Calculated properties

Sc2Pt3Al (R-3m) by r2SCAN → DOS within ~0.4 eV of E<sub>F</sub> 0.500 states/eV per atom